DFT results

crystal, case, functional, result
vapor-phase oxidative addition (OA) step Pt(CH3)2(CO) + Si2H6 → Pt(SiH3)2(CH3)2(CO), -, ωB97X-D3(BJ), Pt partial charge in the first reactant (Hirshfeld scheme) 0.26 e; d(Si–Si) of the reacting bond in the second reactant 2.33 Å; MBO(Si–Si) for the reacting bond in the second reactant 0.95; Hirshfeld stockholder charge on the Si atom where the second reactant reacts 0.2 e
gas-phase oxidative addition Pt(CH3)2(cod) + SiH2Cl2 → PtH(SiHCl2)(CH3)2(cod), "cod: 1,5-cyclooctadiene", ωB97X-D3(BJ), Pt partial charge in the first reactant (Hirshfeld scheme) 0.36 e; Si–H interatomic distance for the bond undergoing reaction in the second reactant 1.47 Å; Mayer bond order in reactant 2 of the Si–H bond involved in the reaction 0.94; Si Hirshfeld charge (reactant 2) 0.35 e
vapor-phase oxidative addition (OA) step PtCl2(CO) + HCl → PtHCl3(CO), -, ωB97X-D3(BJ), Pt partial charge in the first reactant (Hirshfeld scheme) 0.41 e; Cl–H interatomic distance for the bond undergoing reaction in the second reactant 1.28 Å; Mayer bond order in reactant 2 of the Cl–H bond involved in the reaction 0.99; Cl Hirshfeld charge (reactant 2) -0.13 e
the gas-phase oxidative addition PtCl2(CO) + SiH2Cl2 → Pt(SiH2Cl)Cl3(CO), -, ωB97X-D3(BJ), Pt partial charge in the first reactant (Hirshfeld scheme) 0.41 e; Si–Cl interatomic distance for the bond undergoing reaction in the second reactant 2.04 Å; Mayer bond order in reactant 2 of the Si–Cl bond involved in the reaction 1.18; Si Hirshfeld charge (reactant 2) 0.35 e